Computed values

Within DFT (r2SCAN), tetragonal Zr2Cu in I4/mcm is found to have a DOS(EF) of 1.29 per eV per atom.
triclinic Tl2AgNp2Se6 in P-1 was studied in r2SCAN+rVV10, where its DOS(EF) equals 0.62 per eV per atom.
BaPa2Se5 in I4/mcm was studied in r2SCAN+rVV10, where its DOS(EF) equals 0.42 per eV per atom.
Within DFT (r2SCAN), B19 TiAu in Pmma is found to have a DOS(EF) of 0.77 per eV per atom.
Within DFT (r2SCAN), orthorhombic Y2IrAuAl4 in Amm2 is found to have a DOS(EF) of 0.35 per eV per atom.
Within DFT (r2SCAN), CaMgSn6 in P4/mmm is found to have a DOS(EF) of 0.35 per eV per atom.
Within DFT (r2SCAN), Sr2AgHg in Amm2 is found to have a DOS(EF) of 0.65 per eV per atom.
Within DFT (r2SCAN), orthorhombic Ce2CrN3 in Immm is found to have a DOS(EF) of 0.38 per eV per atom.
Mg3Cu2Al7 in R-3m was studied in DFT (r2SCAN), where its DOS(EF) equals 0.28 per eV per atom.
Within DFT (r2SCAN), rhombohedral FeAl in R-3m is found to have a DOS(EF) of 0.57 per eV per atom.
tetragonal SrCa2YbSb2O in I4mm was studied in r2SCAN+rVV10, where its DOS(EF) equals 0.10 per eV per atom.
hexagonal Gd3Ni8Al in P63/mmc was studied in DFT (r2SCAN), where its DOS(EF) equals 0.77 per eV per atom.
Within DFT (r2SCAN), tetragonal Sc12Mg3Zr in P4/mmm is found to have a DOS(EF) of 0.91 per eV per atom.
orthorhombic AgAl2 in Pmmn was studied in DFT (r2SCAN), where its DOS(EF) equals 0.29 per eV per atom.
tetragonal In15SnBi4 in P4/mmm was studied in r2SCAN+rVV10, where its DOS(EF) equals 0.43 per eV per atom.
Within DFT (r2SCAN), monoclinic Nb4CN in C2/m is found to have a DOS(EF) of 0.44 per eV per atom.